DFT results

Task: estimate the DFT-r2SCAN result for Ru₅Ta₆W (space group Immm).
Answer: PDOS(EF) of tantalum 5d orbitals per eV per atom of Ta 0.82, PDOS(EF) of tungsten 5d orbitals per eV per atom of W 0.20 and PDOS(EF) of ruthenium 4d orbitals per eV per atom of Ru 0.76

Q: What does r2SCAN shifted to the HSE06 gap + spin-orbit coupling give for HIK (space group R3m)?
A: The RI (long-wavelength limit) is 1.73, the high-frequency dielectric constant ε∞ is 3.00, the n(589 nm) is 1.77, the long-wavelength birefringence is 0.014, the double refraction for 589 nm light is 0.014 and the Abbe number Vd is 27.

Q: What does r2SCAN+rVV10 give for β-Sb₂Te₃?
A: The Sb 5s electron count per atom (filled states) is 1.9, the occupied Sb 5s band center relative to the Fermi level is -9.28 eV, the Sb 5p electron count per atom (filled states) is 2.9, the occupied Sb 5p band center relative to the Fermi level is -3.82 eV, the Te 5s electron count per atom (filled states) is 1.9 and the occupied Te 5s band center relative to the Fermi level is -11.64 eV.

Task: estimate the DFT-HSE06 result for Al₂As₂Ga₂O₉ (space group Pbam).
Answer: theoretical band gap 5.0 eV